Calculated properties

| crystal | case | functional | remark | IR intensity per cell from the dynamic dipole normal to the surface [km/mol] |
|---|---|---|---|---|
| clean silicon (111)-2×2 with adatoms | band of the symmetric Si-Cl stretch of Cl bonded to Si (mixed with the Si-Si stretch of SiH bonded to two Cl and Si; one mode per cell) at the reacting site after the step SiH2Cl2(g) → SiHCl2* + H* (at an adatom and the nearest rest atom (bare Si and bare Si)), cell area 1.5 nm² | DFT (PBEsol) | not checked against measurements; the product may have lower forms | 16 |
| Ru(0001), with a quarter layer of O in hcp hollows (2×2) | band of the skeletal bend at C bonded to three C, Pt and Ru (mixed with the rock of CH2 bonded to C and Ru; Pt-C stretch of CH3 bonded to Pt; the 2nd highest in wavenumber of 4 such; one mode per cell) at the reacting site after the step Pt(MeCp)Me3 → C9H15Pt* + H* (Pt(MeCp)Me3 dissociates at a C-H bond of the ring's methyl), 1.0 nm² cell | rev-vdW-DF2 | not checked against measurements; the product may have lower forms | 26 |
| (101)-oriented alpha-cristobalite SiO₂ with 4.9 surface NH₂ sites per nm² | band of the twist of NH2 bonded to Hf and Si (the higher in wavenumber of 2 such; one mode per cell) at the reacting site after the step N-H* + HfCl4 → N-HfCl3* + HCl, cell area 1.6 nm² | DFT (PBEsol) | not checked against measurements; one of several forms of this termination; the product may have lower forms | 5.2 |
| a-Si₃N₄ surface (4.3 NH₂ nm⁻², 4.3 NH nm⁻²) | band of the rock of CH3 bonded to N (the 4th highest in wavenumber of 4 such; 5 modes per cell) at the reacting site after the step N-H* + Hf(NMe2)4 → N-Hf(NMe2)3* + HNMe2, cell area 1.2 nm² | rev-vdW-DF2 | not checked against measurements; one small patch, and a learned potential made the glass; the product may have lower forms | 5.2 |